Computed values

Crystal	System	Functional	Remark	Encounter complex energy relative to the infinitely separated molecule and glass [eV]
Na₂Si₂O₅ with an amorphous structure	reaction Si-O + HF → Si-F + H-O of one molecule with one Si-O bond, at one 1.61 Å bond picked as typical, with the attacked Si bonded to 4 O, and the leaving O to 2 Si at an angle of 162° to the bond	r2SCAN on r2SCAN+rVV10 geometries	not checked against measurements; a learned potential made the glass; other bonds change too; the search is unsure in glasses with a metal	-0.02
WO₃ with an amorphous structure	reaction W-O + H2 → W-H + H-O of one molecule with one W-O bond, at one 1.69 Å bond picked as typical, with the attacked W bonded to 5 O, and the leaving O to 1 W	rev-vdW-DF2 on r2SCAN+rVV10 geometries	not checked against measurements; a learned potential made the glass; its cells are open ones, with large voids; the search is unsure in glasses with a metal	-0.05
a-SiC:H (42 at.% H, Si₄₀C₄₄H₆₀)	reaction Si-H + H2S → Si-SH + H2 of one molecule with one Si-H bond, at one 1.48 Å bond picked as typical, with the attacked Si bonded to 1 H, 1 C and 2 Si, and the leaving H to 1 Si	r2SCAN+rVV10	not checked against measurements; the glass is a bond-switching model	0.08
Hf₂Si₂O₅N₂ with an amorphous structure	reaction Hf-N + HCl → Hf-Cl + H-N of one molecule with one Hf-N bond, at one 2.12 Å bond picked for a low transition state, with the attacked Hf bonded to 3 O and 2 N, and the leaving N to 1 Si and 2 Hf at angles of 99° and 135° to the bond	PBE0-D3(BJ) on r2SCAN+rVV10 geometries	not checked against measurements; a learned potential made the glass; the search is unsure in glasses with a metal	0.27
amorphous GeSe2	reaction Ge-Se + HF → Ge-F + H-Se of one molecule with one Ge-Se bond, at one 2.4 Å bond picked for a low product, with the attacked Ge bonded to 4 Se, and the leaving Se to 2 Ge at an angle of 79° to the bond	r2SCAN+rVV10	not checked against measurements; a learned potential made the glass	-0.39
Al₃O₃N with an amorphous structure	reaction Al-N + NH3 → Al-NH2 + H-N of one molecule with one Al-N bond, at one 2.04 Å bond picked for a low transition state, with the attacked Al bonded to 1 O and 3 N, and the leaving N to 4 Al at angles of 107°, 110° and 112° to the bond	r2SCAN+rVV10	not checked against measurements; a learned potential made the glass; other bonds change too; the search is unsure in glasses with a metal	1.05
glassy SiO_x at x = 1.75 (Si₄₀O₇₀ structural model)	reaction Si-Si + HBr → Si-Br + H-Si of one molecule with one Si-Si bond, at one 2.3 Å bond picked for a low product, with the attacked Si bonded to 3 O and 1 Si, and the leaving Si to 3 O and 1 Si at angles of 110°, 110° and 111° to the bond	PBE0-D3(BJ) on r2SCAN+rVV10 geometries	not checked against measurements; the glass is a bond-switching model	1.08
La₂Hf₂O₇ with an amorphous structure	reaction Hf-O + H2 → Hf-H + H-O of one molecule with one Hf-O bond, at one 1.98 Å bond picked for a low transition state, with the attacked Hf bonded to 6 O, and the leaving O to 1 Hf and 2 La at angles of 106° and 128° to the bond	PBE0-D3(BJ) on r2SCAN+rVV10 geometries	not checked against measurements; a learned potential made the glass; the search is unsure in glasses with a metal; the energy may include a settling of the glass	0.14
SiO₂ glass of ordinary density modelled by the bond-switching method	reaction Si-O + HCl → Si-Cl + H-O of one molecule with one Si-O bond, at one 1.63 Å bond picked for a low product, with the attacked Si bonded to 4 O, and the leaving O to 2 Si at an angle of 130° to the bond	rev-vdW-DF2 on r2SCAN+rVV10 geometries	not checked against measurements; the glass is a bond-switching model	-0.26
amorphous GeSe	reaction Ge-Ge + HCl → Ge-Cl + H-Ge of one molecule with one Ge-Ge bond, at one 2.58 Å bond picked for a low transition state, with the attacked Ge bonded to 3 Se and 1 Ge, and the leaving Ge to 1 Se and 2 Ge at angles of 93° and 97° to the bond	r2SCAN+rVV10	not checked against measurements; a learned potential made the glass	0.33
amorphous CaMgSi2O6	reaction Si-O + HF → Si-F + H-O of one molecule with one Si-O bond, at one 1.62 Å bond picked for a low transition state, with the attacked Si bonded to 4 O, and the leaving O to 1 Si and 2 Mg at angles of 110° and 120° to the bond	r2SCAN on r2SCAN+rVV10 geometries	not checked against measurements; a learned potential made the glass; other bonds change too; the search is unsure in glasses with a metal	-0.39
amorphous SiCN:H with a hydrogen content of 21 at.% (simulation cell Si₄₆N₃₂C₂₆H₂₈)	reaction Si-H + H2 → Si-H + H2 of one molecule with one Si-H bond, at one 1.47 Å bond picked for a low transition state, with the attacked Si bonded to 1 H, 2 N and 1 C, and the leaving H to 1 Si	PBE0-D3(BJ) on r2SCAN+rVV10 geometries	not checked against measurements; the glass is a bond-switching model; this glass's gap and easiest reactions may be those of defects	0.69
GeS₂ with an amorphous structure	reaction S-S + NH3 → S-NH2 + H-S of one molecule with one S-S bond, at one 2.06 Å bond picked as typical, with the attacked S bonded to 2 S, and the leaving S to 1 S and 1 Ge at an angle of 96° to the bond	rev-vdW-DF2 on r2SCAN+rVV10 geometries	not checked against measurements; a learned potential made the glass	-0.46
silicon (amorphous, hydrogenated, 10 at.% H, cell formula H₁₂Si₁₀₈)	reaction Si-H + H2S → Si-SH + H2 of one molecule with one Si-H bond, at one 1.5 Å bond picked for a low transition state, with the attacked Si bonded to 1 H and 3 Si, and the leaving H to 1 Si	PBE0-D3(BJ) on r2SCAN+rVV10 geometries	not checked against measurements; a learned potential made the glass; other bonds change too; some cells of the glass have a lower form	-0.56
Al₂SiO₅ with an amorphous structure	reaction Al-O + H2 → Al-H + H-O of one molecule with one Al-O bond, at one 1.74 Å bond picked as typical, with the attacked Al bonded to 4 O, and the leaving O to 3 Al at angles of 100° and 129° to the bond	r2SCAN on r2SCAN+rVV10 geometries	not checked against measurements; a learned potential made the glass; the search is unsure in glasses with a metal	1.19
Si₂N₂O with an amorphous structure	reaction Si-N + H2S → Si-SH + H-N of one molecule with one Si-N bond, at one 1.73 Å bond picked as typical, with the attacked Si bonded to 1 O and 3 N, and the leaving N to 3 Si at angles of 108° and 111° to the bond	rev-vdW-DF2 on r2SCAN+rVV10 geometries	not checked against measurements; a learned potential made the glass	0.09